Q: What does r2SCAN meta-GGA give for BrI2Li6N in I4/m?
A: The N-site Vzz is -0.35 ×10²¹ V/m², the N quadrupolar asymmetry parameter ηQ is 0.00, the unsigned quadrupole coupling constant (QCC) of N is 0.172 MHz, the maximum nitrogen nuclear quadrupole resonance (NQR) frequency is 0.129 MHz, the I-site Vzz is 4.45 ×10²¹ V/m² and the I quadrupolar asymmetry parameter ηQ is 0.00.

Task: estimate the r2SCAN+rVV10 result for AsAuBaSn2 in Cmcm.
Answer: per-atom electron population of the occupied Sn(5p) states 2.6, centre of gravity of the occupied Sn 5p states with respect to the Fermi energy -3.63 eV, per-atom electron population of the occupied As(4s) states 1.7, centre of gravity of the occupied As 4s states with respect to the Fermi energy -10.19 eV, per-atom electron population of the occupied As(4p) states 4.3 and centre of gravity of the occupied As 4p states with respect to the Fermi energy -2.03 eV

Q: What does r2SCAN meta-GGA give for MnNi3Se6 in R3?
A: The ħω_p is 1.57 eV, the Fermi-surface rms average of vF is 2.26 ×10⁵ m/s, the product of resistivity and mean free path is 49.7 ×10⁻¹⁶ Ω m², the minimum plasma energy ħω_p is 1.50 eV, the largest principal plasma frequency is 1.71 eV and the ρλ along the most favorable axis is 44.0 ×10⁻¹⁶ Ω m².

Q: What does r2SCAN meta-GGA give for CGe2Mn6N in P-4m2?
A: The ⟨q_Bader⟩(Mn) is 0.85 e, the ⟨q_Bader⟩(Ge) is -0.88 e, the ⟨q_Bader⟩(C) is -1.68 e and the ⟨q_Bader⟩(N) is -1.67 e.

Task: estimate the r2SCAN+rVV10 result for C14H10BrNO2 in Cc.
Answer: unsigned quadrupole coupling constant (QCC) of Br 554 MHz and maximum bromine nuclear quadrupole resonance (NQR) frequency 277 MHz

Q: What does r2SCAN meta-GGA give for BaCa2LaPd in P4/mmm?
A: The per-atom electron population of the occupied Pd(4d) states is 9.4 and the centre of gravity of the occupied Pd 4d states with respect to the Fermi energy is -3.51 eV.

Q: What does r2SCAN meta-GGA give for Ag2Ga2Mg in C2/m?
A: The ⟨q_Bader⟩(Mg) is 1.56 e, the ⟨q_Bader⟩(Ag) is -0.46 e and the ⟨q_Bader⟩(Ga) is -0.32 e.

Task: estimate the r2SCAN meta-GGA result for Ag3Ca2InZn4 in P-4m2.
Answer: imaginary part of the interband dielectric function at 0.5 eV 126, imaginary part of the interband dielectric function at 0.75 eV 53, imaginary part of the interband dielectric function at 1 eV 26, imaginary part of the interband dielectric function at 1.25 eV 22, imaginary part of the interband dielectric function at 1.5 eV 20 and imaginary part of the interband dielectric function at 2 eV 7.3

Task: estimate the r2SCAN+rVV10 result for C15H8Co2MoO8 in P-1.
Answer: shortest H–C bond length 1.08 Å, shortest C–O bond length 1.15 Å, distance between nearest carbon atoms 1.42 Å, shortest Co–C bond length 1.73 Å and shortest Mo–C bond length 1.96 Å

Task: estimate the r2SCAN meta-GGA result for rock-salt tin arsenide.
Answer: shear modulus of elasticity 42.8 GPa, Young's modulus 107 GPa, Poisson's ratio 0.25, mass per unit volume 6.77 g cm⁻³, bulk modulus under hydrostatic loading 72.3 GPa and universal anisotropy 0.58

Q: What does r2SCAN meta-GGA give for Al2CoRu in P4/mmm?
A: The N_3d(EF) of Co in states/(eV·Co atom) is 0.52, the N_4d(EF) of Ru in states/(eV·Ru atom) is 0.99 and the N_3p(EF) of Al in states/(eV·Al atom) is 0.14.

Q: What does r2SCAN+rVV10 give for AsBa2Cu2Sb in P-6m2?
A: The ⟨q_Bader⟩(Ba) is 1.29 e, the ⟨q_Bader⟩(Cu) is -0.16 e, the ⟨q_Bader⟩(Sb) is -1.02 e and the ⟨q_Bader⟩(As) is -1.25 e.